Mg2Zn2CdO5 (Cm, monoclinic) / DFT (PBEsol) (remark: doubtful) / static dielectric constant 8.7
Ba4HfGe3O12 (P4/mmm) / MACE-MPA-0 (machine-learned potential) / formation energy per atom -2.56 eV/atom
HfZr2Pt3Ni3Zn3 (Imm2) / PET-OMat-S (machine-learned potential) / volume per atom 15.6 Å³ per atom
MgCd2ZnSe4 (R3m) / r²SCAN+D4 / volume per atom 26.3 Å³ per atom
Ti2RuSi2 (Immm, orthorhombic) / PET-OMat-S (machine-learned potential) / minimum optical phonon frequency ω_min at the Γ point (imaginary modes negative) 140.3 1/cm
MgHgZn3Te5 (R3m, rhombohedral) / DFT (r2SCAN) / minimum optical phonon frequency ω_min at the Γ point (imaginary modes negative) 21.68 1/cm / lattice thermal conductivity perpendicular to the c axis at 300 K 3.415 W m⁻¹ K⁻¹
Nd3PbN (Pm-3m, cubic) / PBEsol+U+SOC / magnetic moment per atom 1.87 μ_B/atom
Ca3ZnAl3Cd2 (P-62m, hexagonal) / HSEsol / average DOS within approximately ±0.2 eV of the Fermi level 0.329 states/eV per atom